Computed values

| Crystal | System | Theory | Remark | Isotropic ¹³C hyperfine coupling a [MHz] | Axial ¹³C hyperfine coupling b (A∥ = a + 2b) [MHz] |
|---|---|---|---|---|---|
| 4H-SiC | substitutional vanadium impurity at the Si site next to a substitutional Ga impurity at the Si site, 4H polytype, charge -1, spin 1/2, on the hexagonal site of Si and the quasi-cubic site of Si, about Cs symmetry, nucleus: C with 3 Si at 1.87 Å and 1 V at 1.97 Å, 1.97 Å from the atom with the most spin, mean of 2 alike | r2SCAN on HSE06 geometries | in a test radical the isotropic part was over 25% off the all-electron value | -15.1 | 0.82 |